Simulation summary

α-cristobalite SiO2(101) with 4.9 Si-H sites per nm², O atom (in C5H9O2; bonded to H and C; donating an H bond to O) of reacted acetylacetone (enol) (turned into C5H9O2 (with H from the slab, on Si)), adsorbate coverage of 0.61 per nm² by HSE06 ΔSCF on r2SCAN+rVV10 geometries (remark: its lab check passed, but had no case like this; other products may be lower) → O 1s BE (vs. E_vac of the adsorbate-free surface, one-point calibration to experiment) 538.04 eV, O 1s core-level shift with respect to the substrate line 0.41 eV
non-crystalline Al2O3 carrying 7.2 fluorine atoms per nm² of surface, O atom (bonded to C, and to Al of the surface) of intact adsorbed W(CO)6, adsorbate coverage of 0.90 per nm² by PBEsol ΔSCF on r2SCAN+rVV10 geometries (remark: its lab check passed, but had no case like this; one small patch, and a learned potential made the glass; the surface is metastable, as it has a lower form) → O 1s BE (vs. E_vac of the adsorbate-free surface, one-point calibration to experiment) 540.32 eV, O 1s core-level shift with respect to the substrate line 2.58 eV
hydroxylated (001) surface of monoclinic HfO2 with 7.6 bridging OH groups per nm², surface O atom (bonded to 2 Hf, and to Al of the adsorbate; 0.4 Å below the adsorbate-free surface's top heavy atom) beside reacted AlCl3 (split into AlCl2 (on Hf and O) and Cl (on Hf)), adsorbate coverage of 0.95 per nm² by HSE06 ΔSCF on r2SCAN+rVV10 geometries (remark: its lab check passed, but had no case like this; other products may be lower) → O 1s BE (vs. E_vac of the adsorbate-free surface, one-point calibration to experiment) 535.45 eV, O 1s core-level shift with respect to the substrate line 0.14 eV
bare (010) β-Ga2O3, surface O atom (bonded to H and 2 Ga; 0.1 Å below the adsorbate-free surface's top heavy atom) beside reacted HCOOH (split into CHO2 (on Ga) and H (on O)), adsorbate coverage of 0.73 per nm² by r2SCAN ΔSCF on r2SCAN+rVV10 geometries (remark: its lab check passed, but had no case like this; the surface is metastable, as it has a lower form; other products may be lower) → O 1s BE (vs. E_vac of the adsorbate-free surface, one-point calibration to experiment) 538.63 eV, O 1s core-level shift with respect to the substrate line 2.29 eV, O 1s BE shift from the substrate line (initial-state part only) 1.35 eV, screening component of the substrate-referenced oxygen 1s binding-energy shift 0.94 eV